r²SCAN+rVV10 predicts that a vacuum-separated ZrO2 (111) slab containing 3 cation layers and constructed from the monoclinic structure (space group P21/c) (clean slab) (remark: not checked against measurements) has an interlayer spacing between cation layers 1 and 2 (numbered from the surface, averaged over both faces) of 2.829 angstrom. r²SCAN+rVV10 gives a free-standing (100) film of 6 cation layers cut from antipolar orthorhombic (Pbca) HfO2 (indexed on a 10.0 × 5.2 × 5.0 Å cell, at -1.5% biaxial strain, bare) (remark: not checked against measurements) a cation interlayer distance d_1,2, counted from the higher-vacuum-level face of 2.608 angstrom, a cation interlayer distance d_2,3, counted from the higher-vacuum-level face of 2.706 angstrom, a cation interlayer distance d_3,4, counted from the higher-vacuum-level face of 2.341 angstrom, a cation interlayer distance d_4,5, counted from the higher-vacuum-level face of 2.716 angstrom and a cation interlayer distance d_5,6, counted from the higher-vacuum-level face of 2.296 angstrom.